Simulation summary

amorphous InGaZnO4 of low density (5.53 g/cm³), O atom (bonded to 1 In and 2 Ga; 3.78 Å from the defect) at interstitial H (charge -1; as a hydroxyl; nearest metals In at 2.5 Å, In at 2.7 Å, Zn at 2.7 Å, In at 2.7 Å and In at 2.9 Å) | HSE06 on r²SCAN geometries (remark: such values missed their lab check; a learned potential made the glass; metals trap two of the electrons, and in HSE06 such forms are almost never as stable as charge +1; includes a lasting rearrangement of the glass) | NQCC C_Q for ¹⁷O: 5.71 MHz
the gas-phase dissociation TeH(SiMe3) → TeH + SiMe3 | CCSD(T)//ωB97X-D3(BJ) (remark: not checked against measurements) | bond dissociation energy (BDE) at 0 K: 2.89 eV
C in-diffusion at Al/Sc-terminated Al3Sc(111), C coverage 1.1 atoms/nm², from the most stable surface site to the most stable subsurface site up to 2.15 Å deep | RPBE on rescaled rev-vdW-DF2 geometries (remark: not checked against measurements) | overall classical barrier height (ZPE excluded): 0.74 eV
SiMe4 adsorbed on bare NiSi(010), in the setting Pnma, whose b is the shortest axis, 0.89 intact molecules per nm² | r²SCAN+rVV10 (remark: the thin slab distorts; the surface is metastable, as it has a lower form) | deformation energy of the substrate: 0.04 eV | ΔE_def of the adsorbate: 0.02 eV | ΔE_int of the deformed adsorbate and slab: -0.58 eV | nonlocal dispersion contribution to the adsorption energy: -0.36 eV
AlN, As dopant on a N site (AsN), charge +3, spin 1/2, about C1 symmetry, nucleus: Al with 4 N at 1.86 to 1.91 Å, 4.97 Å from the atom with the most spin | DFT-HSE06 | site spin magnetisation (Voronoi-cell integration): 0.008 electrons | s-orbital spin population in the atom's PAW sphere: 0.001 electrons | l = 1 component of the spin population in the atom's PAW sphere: 0.004 electrons | d-projected spin magnetization within the atom's PAW sphere: 0.002 electrons
4H-SiC, Hf dopant on a C site (HfC), 4H crystal, +2 charged defects at 1E20 cm^-3, Hf relaxes away from the C h-site, interstitial-like with an adjacent vacancy, no scattering by free electrons or holes, direction-averaged | HSE06 (partly with r²SCAN force constants) + T-matrix and Boltzmann transport (remark: the same calculation in r2SCAN missed its lab check on dopants that give free carriers; the defect's scattering is probably a little low; from a small supercell, whose images affect the defect strongly) | 200 K lattice thermal conductivity: 138 W/m·K | 400 K lattice thermal conductivity: 79.0 W/m·K | 600 K lattice thermal conductivity: 60.5 W/m·K
quartz (SiO2) (space group No. 154), C-Sn pair (CO–SnSi), charge +1, spin 1/2, about C1 symmetry, nucleus: Si with 4 O at 1.59 to 1.70 Å, 2.93 Å from the atom with the most spin | DD-PBE0 on HSE06 geometries (remark: this charge is never the stable one; the isotropic part lacks core polarization) | isotropic part of the ²⁹Si hyperfine tensor: -21.4 MHz | anisotropic ²⁹Si hyperfine constant b (A∥ = a + 2b): -1.94 MHz
AlNi (space group No. 221), uniaxial strain ε_zz, z ⊥ (100), ε_xx = ε_yy = ε_xy = 0 | DFT-r2SCAN (remark: run without spin, though a magnetic state lies lower at the highest stress) | true stress at 1.2% tensile strain: 2.66 GPa | true stress at 3% tensile strain: 6.14 GPa | true stress at 6% tensile strain: 11.1 GPa | true stress at 9% tensile strain: 15.1 GPa | true stress at 12% tensile strain: 18.4 GPa | true stress at 15% tensile strain: 21.2 GPa
water-solvated [Mg(HPO4)(H2O)5] complex, octahedral, singlet, ligand bound by 1 phosphoryl O, protonated at phosphoryl O; ligand, in any protonation state: phosphate | ωB97M-V/SMD//B3LYP-D4 with no outer waters | IAO partial charge of Mg: 1.65 e | intrinsic atomic orbital (IAO) charge of the HPO4 ligand: -1.73 e | mean IAO partial charge on the H₂O ligands: 0.01 e | intrinsic atomic orbital (IAO) charge of the most positive hydrogen: 0.433 e
HfO2 on Ge(001), Ge atom (bonded to 4 Ge at 2.45 to 2.46 Å; 7.6 Å into the Ge from the interface) in a stack | DFT-HSE06 (remark: one small model of the interface) | IAO atomic charge of germanium in the electronic ground state: 0.00 e
two-dimensional α-type In2Se3 monolayer, with -4% biaxial strain applied, after relaxing an initially polar structure, 4-fold metal sites below 6-fold metal sites | DFT (LDA) (remark: not checked against measurements; another form is lower than the polar one) | energy of the valence band top measured from the vacuum level above: -6.145 eV | CBM energy referenced to the top-surface vacuum level: -5.410 eV
F on O's site in amorphous Ga-Zn oxide (Ga:Zn = 5:1), at an O site originally bonded to Ga at 1.87 Å, Ga at 1.93 Å, Ga at 1.95 Å | DFT-r2SCAN (remark: a learned potential made the glass; not checked against measurements; one site in one model; includes a lasting rearrangement of the glass) | reaction energy ΔE for V_O (charge 0) + ½F2 → filled site (charge +1) with E_F at the conduction band minimum (negative if favourable): -4.74 eV | reaction energy ΔE for V_O (charge +2) + ½F2 → filled site (charge +1) with E_F at the conduction band minimum (negative if favourable): -4.96 eV
formation of the SiCl(AsH3)⁺/Cl⁻ ion pair in electron collisions with free SiCl2(AsH3) molecules | CCSD(T)//ωB97X-D3(BJ) (remark: not checked against measurements) | thermodynamic threshold energy at 0 K: 7.18 eV
hafnon (HfSiO4), O vacancy (VO), charge 0, atom: Si with 3 O at 1.68 Å, 1.4 Å from the defect | r²SCAN ΔSCF (remark: such values missed their lab check; the frozen core may make Si's shifts 10 to 20% too large) | Si 2p core-level shift relative to the perfect crystal: -1.22 eV | initial-state term of ΔE_B(Si 2p) (defective minus perfect crystal): -0.54 eV | final-state relaxation contribution to the Si 2p BE shift from the perfect-lattice value: -0.68 eV
Ba-doped anatase TiO2 with 1 Ba substituting for Ti and 1 oxygen vacancy per 12 formula units, energetically preferred among sampled configurations, mechanically free | DFT-PBEsol (remark: the same calculation in r2SCAN+rVV10 missed its lab check; the rutile cell is probably only metastable; the rutile cell is partly reconstructed; the rutile cell can't hold a distortion that may lower it; the anatase cell is partly reconstructed; these methods wrongly put other TiO2 phases below rutile) | energy relative to rutile: -162.3 meV per formula unit
isolated Au adatom on Ag(111) | r²SCAN+rVV10 (remark: this method missed its lab check on barriers) | lowest hopping diffusion barrier: 0.080 eV
Si at the bcc Mo Σ11 (113)[1-10] symmetric tilt boundary, one segregated atom for every 0.99 nm² of boundary | DFT-r2SCAN (remark: not checked against measurements) | E(solute at its most stable site on either fracture surface) − E(solute on a substitutional site in bulk Mo): -1.67 eV
bare Co(0001), N atom (in C6H15NSi; bonded to 2 C and Si) of reacted SiH3(NiPr2) (split into C6H15NSi (on Co) and 2 × H (on Co)), coverage 1.19 per nm² | r²SCAN ΔSCF on r²SCAN+rVV10 geometries (remark: not checked against measurements; other products may be lower) | initial-state part of the N 1s shift (relative to N bonded to 2 C and Si in gaseous SiH3(NiPr2), after adding the adsorbate-free surface's work function): 1.87 eV
Si, substitutional Mo (MoSi), charge -1, spin 1/2, about D2d symmetry, nucleus: Si with 4 Si at 2.35 to 2.36 Å, 4.51 Å from the atom with the most spin, mean of 8 alike | DFT-HSE06 (remark: the isotropic part lacks core polarization) | isotropic part of the ²⁹Si hyperfine tensor: 1.51 MHz | anisotropic ²⁹Si hyperfine constant b (A∥ = a + 2b): -0.18 MHz
the reactant complex of the gas-phase abstraction Rh(acac)(cod) + H → Rh(CH3C(O)CHC(CH2)O)(cod) + H2, doublet; acac: acetylacetonate, cod: 1,5-cyclooctadiene | ωB97X-D3(BJ) | scissile C–H bond distance: 1.10 Å | Mayer bond order of the C–H bond broken in the reaction: 0.96 | interatomic distance for the H-H bond made in the reaction: 4.42 Å | Mayer bond index for the H-H bond formed by the reaction: 0.00
a Ga vacancy with added H near the interface of amorphous Al2O3 on amorphous InGa3Zn2O8, 2.2 Å into the amorphous InGa3Zn2O8 from interface 1 | HISS (remark: one site in one model; includes a wider rearrangement of the stack; not checked against measurements) | reaction energy of passivation with H2 as the atomic reservoir, E_F at midgap of amorphous InGa3Zn2O8 (negative if exothermic): -2.37 eV
OH-terminated amorphous Al2O3 (7.2 OH nm⁻²), reaction [C4H10O3P]* + Mo(CO)6 → [C4H10O3P]Mo(CO)5* + CO at a full inhibitor layer of butylphosphonic acid (bound by BuPO3H2 + OH* → PC4H10O3* + H2O; 5.4 per nm²), less one molecule per cell,, supercell area of 1.11 nm² | optB88-vdW//r²SCAN+rVV10 (remark: not checked against measurements; one patch of a glass that a learned potential made; the reference layer relaxed to a lower form; the slab has a lower form) | reaction energy to the adsorbed products, relative to the separated reactants: 1.09 eV | energy of the separated products relative to the separated reactants: 1.11 eV
gas-phase reaction Rh(EtCp)(CO)2 → Rh(CO)2 + EtCp | PBE0-D3(BJ) | shortest Rh-C distance to the leaving ligand in the reactant: 2.225 Å | longest Rh-C bond length to the leaving ligand in the reactant: 2.285 Å | overall Wiberg-Mayer bond order between the leaving ligand and the rest of the complex: 0.95 | net Bader charge on the leaving group in the reactant: -0.17 e | electronic dissociation energy with fragments kept at their geometries in the reactant: 411 kJ mol⁻¹
atomic H adsorbed on diamond(111), with one H on each top C atom, at an adsorbate coverage of 1.14 per square nanometre | r²SCAN+rVV10 | shortest adsorbate-surface H···H contact (non-bonded): 1.51 Å